Computed values

[transition-state theory on rev-vdW-DF2] isolated Ti adatom on the bare RuAl(110) surface (remark: the same calculation in r2SCAN+rVV10 missed its lab check on barriers): surface-diffusion hop rate per path, second-lowest-barrier direction, 25 °C = 1.5e-09 s⁻¹, surface-diffusion hop rate per path, second-lowest-barrier direction, 100 °C = 3.2e-05 s⁻¹, surface-diffusion hop rate per path, second-lowest-barrier direction, 250 °C = 2.8 s⁻¹, surface-diffusion hop rate per path, second-lowest-barrier direction, 400 °C = 1500 s⁻¹
[r2SCAN+rVV10 on rescaled PBEsol geometries] Ni (Fm-3m), step along [011] on the (100) surface, unreconstructed, one layer high, from the vicinal (5 -1 1) surface with terraces 6.1 Å wide (remark: this method missed its lab check): step formation energy E_step per unit cell along the step = 181 meV, step energy per unit length = 73.9 meV/Å